DFT results

Q: What does r²SCAN give for V2MoO8 (Cmm2, no. 35) (-2.25% uniaxial strain along [010]) (remark: without LO-TO splitting)?
A: The top optical phonon is 1028 cm⁻¹.

Task: estimate the GGA-PBEsol result for Zn2AlPN4 (I-4, no. 82).
Answer: elastic constant C13 159.9 GPa, elastic constant C33 289.0 GPa, elastic constant C44 154.4 GPa, Poisson's ratio (Hill average) 0.269, longitudinal speed of sound in a polycrystal 8.389 km/s and transverse speed of sound in a polycrystal 4.715 km/s

Q: What does GGA-PBEsol give for rock-salt stannous telluride (Fm-3m, no. 225)?
A: The shear modulus (Hill average) is 31.56 GPa, the Young's modulus (Hill average) is 77.55 GPa, the elastic constant C11 is 139.7 GPa, the elastic constant C12 is 1.54 GPa, the elastic constant C44 is 17.53 GPa and the highest zone-centre vibration of the computed cell is 85.05 cm⁻¹.
Experimentally, it has a shear modulus of 19.7 GPa (ultrasonic pulse echo), a Young's modulus of 51.2 GPa (ultrasonic pulse echo), a C11 of 109.3 GPa (cubic, 293 K), a C12 of 7.5 GPa (298 K) and a C44 of 11.72 GPa (298 K).

Q: What does r²SCAN give for Sb3AlNAs3 (Cm) (+3% biaxial strain in the (001) plane) (remark: doubtful: it relaxed to a cell whose proportions differ from the given one's by over 8%)?
A: The energy relative to the unstrained cell is 8.254 meV/atom and the mean in-plane stress, positive in tension is 1.552 GPa.

Q: What does r²SCAN give for Ti3Cu4Ge2 (P-62m, no. 189)?
A: The energy of formation is -0.39 eV per atom.

Q: What does r²SCAN give for RuPt5 (Cmmm, no. 65)?
A: The energy of formation is 0.02 eV per atom.

Task: estimate the AM05 result for 2H-aluminum monophosphide (-1.6% biaxial strain in the (0001) plane).
Answer: energy relative to the unstrained cell 6.298 meV/atom and mean in-plane stress, positive in tension -3.141 GPa

Task: estimate the PET-OMAD-S (machine-learned potential) result for InB4N5 (Imm2, no. 44).
Answer: bulk modulus 297 GPa